Formula, System, Theory, Remark, Result
H-atom loss on electron ionization of gaseous Si2H6 (products: Si2H5⁺ + H + 2 e⁻), -, B2GP-PLYP-D3(BJ)//ωB97X-D3(BJ), not checked against measurements, reaction threshold energy from thermochemistry at 0 K 11.24 eV
Al(CH3)F adsorbed on the Al/Ir termination of IrAl(110), -, r2SCAN+rVV10//rev-vdW-DF2, the same calculation in rev-vdW-DF2 missed its lab check, "formation energy relative to Al(s), CH4(g), HF(g) and H2(g) -2.95 eV"
a-InGaZnO (In:Ga:Zn = 1:1:2), "O atom (neighbours Ga at 1.81 Å (which has 3 O), In at 2.10 Å (6 O), In at 2.25 Å (6 O); 2.85 Å from the defect) at an O vacancy (charge +1; the missing O was bonded to 1 Ga and 3 Zn; nearest metals Ga at 1.8 Å, Zn at 2.1 Å, Zn at 2.2 Å, Zn at 2.2 Å and In at 2.9 Å)", HSE06 on r2SCAN geometries, a learned potential made the glass; it may ionize in a larger cell; this form is never the stable one in HSE06, s-projected atomic spin population (PAW sphere) 0.006 electrons; p spin population ρp inside the atom's PAW sphere 0.055 electrons
amorphous SiO2 film surface with an areal OH density of 4.1/nm², "reaction O-H* + HfCp2Cl2 → O-Hf(C5H5)Cl2* + CpH (HfCp2Cl2 = dichlorobis(cyclopentadienyl)hafnium), 1.45 nm² cell", r2SCAN+rVV10, one patch of a glass that a learned potential made; the slab has a lower form, dTS(H–C) of the bond formed in the reaction 1.40 Å; dTS(Hf–O) of the bond formed in the reaction 2.35 Å; dTS(O–H) of the bond cleaved in the reaction 1.29 Å; lower bound on ν_imag of the transition state 923 cm-1
amorphous In-Ga oxide (In:Ga = 2:1), "O atom (bonded to 2 In and 2 Ga; 2.44 Å from the defect) at interstitial H (charge +1; as a hydroxyl; nearest metals Ga at 2.4 Å, In at 2.4 Å, Ga at 2.6 Å, Ga at 2.6 Å and In at 2.8 Å)", LAK on r2SCAN geometries, "such values missed their lab check; a learned potential made the glass; includes a lasting rearrangement of the glass; the sign means little, as η is near 1", C_Q (e²qQ/h) of ¹⁷O 1.66 MHz
O dangling bond (backed by one Si) near the interface of SiO2 on Si(110), 5.8 Å into the amorphous SiO2 from interface 1, TASK, one site in one model; shallow levels aren't counted, thermodynamically stable charge state across the entire band gap of Si -1 e
a-CaMgSi2O6, "reaction Ca-O + H2O → Ca-OH + H-O of one molecule with one Ca-O bond, at one 2.24 Å bond picked for a low transition state, with the attacked Ca bonded to 5 O, and the leaving O to 1 Si, 1 Mg and 1 Ca at angles of 99° and 107° to the bond", r2SCAN+rVV10, this method missed its lab check on reaction energies; a learned potential made the glass; other bonds change too; the search is unsure in glasses with a metal; the attacked bond doesn't fully break, Gibbs free energy of reaction at 25 °C with each gas at 1 bar -0.44 eV; Gibbs free energy of reaction at 400 °C with each gas at 1 bar 0.22 eV; Gibbs free energy of reaction at 900 °C with each gas at 1 bar 1.06 eV
aqueous cleavage of the Si-H bond of Si(BH3⁻)(SiH3)(OH)-H (a cluster model of silicon with boron) by OH⁻, "3 further explicit waters, etchant at 1 mol/L, associative path", r2SCAN-D4/SMD//B3LYP-D4, this method missed its lab check; continuum solvation is poor at so high a charge, "ΔG‡(25 °C, largest rise from reactants or any earlier minimum) 71.6 kJ mol⁻¹; decadic logarithm of the Eyring–Polanyi rate per bond in s⁻¹ at 25 °C with etchant at 1 mol dm⁻³ 0.3"